Al adatom on freestanding monolayer 1T-ZrS<sub>2</sub> by DFT-HSE06 (remark: such sites, shapes and spins missed their lab check) → net spin moment (charge +2) 1 μB, distance from the Al atom to its nearest neighbour, S (charge +2) 2.31 Å, height of the Al atom above the sheet's outer atomic plane (charge +2) 1.15 Å, Bader charge of the Al atom (charge +2) 1.72 e, net spin moment (charge +1) 0.0 μB, distance from the Al atom to its nearest neighbour, S (charge +1) 2.63 Å
H_i point defect near the interface of a-Al<sub>2</sub>O<sub>3</sub> on a-In<sub>3</sub>GaZn<sub>2</sub>O<sub>8</sub>, d = 3.3 Å from interface 2 into a-In<sub>3</sub>GaZn<sub>2</sub>O<sub>8</sub>, bonding: 1 O (q = +1), 1 In + 1 Zn (q = -1) by DFT-HSE06 (remark: one site in one model) → net spin moment (charge state -1) 0.00 μB, length of the H atom's shortest bond, to In (charge state -1) 1.778 Å, intrinsic atomic orbital (IAO) charge of the H atom (charge state -1) -0.28 e
an O vacancy with added 2 H near the interface of amorphous Al2O3 on amorphous InGaZnO4, 2.5 Å into the amorphous InGaZnO4 from interface 2 by DFT-HSE06 (remark: one site in one model; the passivant doesn't stay bonded at the defect) → net spin moment (charge state +4) 0.00 μB
Te on S's site in free-standing monolayer 1T-SnS2 by DFT-HSE06 (remark: such sites, shapes and spins missed their lab check) → net spin moment (charge 0) 0.0 μB, distance from the Te atom to its nearest neighbour, Sn (charge 0) 2.87 Å, Bader charge of the Te atom (charge 0) -0.43 e
O vacancy with added NH near the a-HfO<sub>2</sub>/a-In<sub>2</sub>O<sub>3</sub> interface, 0.6 Å into the a-In<sub>2</sub>O<sub>3</sub> from interface 1 by DFT-HSE06 (remark: one site in one model) → net spin moment (charge state +1) 1 μB, largest Hirshfeld spin of one atom, on O (charge state +1) 0.63 μB
silicon monovacancy near the interface of HfO<sub>2</sub> with the (001) face of silicon, in Si, 8.5 Å from interface 1 (upper Si(001) face in contact with HfO<sub>2</sub>), site coordinated by 4 Si by DFT-HSE06 (remark: one site in one model; the defect moves or rebonds away from this site) → net spin moment (charge state -1) 1 μB, shortest distance across the vacancy, Si-Si (charge state -1) 2.42 Å, largest Hirshfeld spin of one atom, on Si (charge state -1) 0.45 μB
O_i point defect near the interface of a-HfO<sub>2</sub> on a-InGaZnO<sub>4</sub>, 1.8 Å into the amorphous HfO2 from interface 1, bonded to 3 Hf at charge +2, bonded to 1 Ga + 2 Hf + 1 In at charge -2 by DFT-HSE06 (remark: one site in one model; the defect moves or rebonds away from this site) → net spin moment (charge state +2) 0.00 μB, length of the O atom's shortest bond, to Hf (charge state +2) 2.023 Å, intrinsic atomic orbital (IAO) charge of the O atom (charge state +2) -0.79 e
a Ga dangling bond (backed by two As and one O) with Si in place of the Ga near the interface of Al2O3 on cation-terminated In0.5Ga0.5As(001), 0.4 Å into the In0.5Ga0.5As from interface 1, the upper cation-terminated (001) face of In0.5Ga0.5As against Al2O3 by DFT-HSE06 (remark: one site in one model) → net spin moment (charge state -2) 0.00 μB, length of the Si atom's shortest bond, to O (charge state -2) 1.709 Å, intrinsic atomic orbital (IAO) charge of the Si atom (charge state -2) 0.53 e
O monovacancy close to the am-Al<sub>2</sub>O<sub>3</sub>/beta-Ga<sub>2</sub>O<sub>3</sub>(-201) heterointerface, 3.1 Å into the β-Ga2O3 from interface 2, at a site bonded to 3 Ga by DFT-HSE06 (remark: one site in one model) → net spin moment (charge state +1) 1 μB, shortest distance across the vacancy, Ga-Ga (charge state +1) 3.31 Å, largest Hirshfeld spin of one atom, on Ga (charge state +1) 0.44 μB
Si vacancy near the interface of SiO2 on Si(001) under 1.5% biaxial compression, 7.7 Å into the Si from interface 1, Si coordination 4 by DFT-HSE06 (remark: one site in one model) → net spin moment (charge state +2) 0.00 μB, shortest distance across the vacancy, Si-Si (charge state +2) 3.05 Å
carbon-for-sulfur substitution paired with a neighbouring sulfur vacancy within the same sulfur sublayer of free-standing 1L 2H-WS<sub>2</sub> by DFT-HSE06 (remark: such sites, shapes and spins missed their lab check) → net spin moment (charge +1) 1 μB, distance from the C atom to its nearest neighbour, W (charge +1) 1.98 Å, Bader charge of the C atom (charge +1) -1.03 e, net spin moment (charge 0) 0.0 μB, distance from the C atom to its nearest neighbour, W (charge 0) 2.02 Å, Bader charge of the C atom (charge 0) -1.03 e
an O vacancy near the interface of HfO2/SiO2 on Si0.75Ge0.25(001) strained to Si, 2.2 Å into the amorphous SiO2 from interface 1, the upper (001) face of Si0.75Ge0.25 against SiO2, at a site bonded to 2 Si by DFT-HSE06 (remark: one site in one model) → net spin moment (charge state +2) 0.00 μB, shortest distance across the vacancy, Si-Si (charge state +2) 4.01 Å